HfZrO4 [I-4m2], (001) in-plane biaxial strain of +3% | GW (G₀W₀@PBE) | computed smallest direct gap 5.817 eV
Al2GaSb3 [Cm] | LDA | computed E_gap 0.58 eV